Simulation summary

| compound | system | theory | remark | ¹⁷O quadrupolar coupling constant C_Q [MHz] |
|---|---|---|---|---|
| non-crystalline InGaZnO4 formed by cooling at 3 kelvin per picosecond | O atom (bonded to 2 In, 1 Ga and 1 Zn; 2.45 Å from the defect) at an O vacancy (charge +2; the missing O was bonded to 2 In and 2 Ga; nearest metals Ga at 2.0 Å, Ga at 2.3 Å, In at 2.5 Å, In at 2.5 Å and Ga at 3.0 Å) | HSE06 on r2SCAN geometries | such values missed their lab check; a learned potential made the glass | 2.59 |